Calculated properties

| Crystal | Symmetry | Case | Method | Work function [eV] |
|---|---|---|---|---|
| Tb₂OI₂ | R3̄m | (112̄3) face | r2SCAN+rVV10 | 3.21 |
| WMoB | P4/mbm | (211) face | r²SCAN | 4.75 |
| AuGa₂ | Fm3̄m | (100) face | r²SCAN | 4.62 |
| La5RuTl2 | Pbam | (010) surface | r²SCAN | 2.92 |
| Ta₃W | Pm3̄n | (211) face | r²SCAN | 4.24 |
| Ba3Mg2In3 | Cmcm | (021) surface | r²SCAN | 2.62 |
| LiFe2Mo3N6 | Cmcm | (101) surface | PBEsol | 4.05 |
| Sc₂CrCo₃ | P6₃/mmc | (101̄0) face | r2SCAN+rVV10 | 3.38 |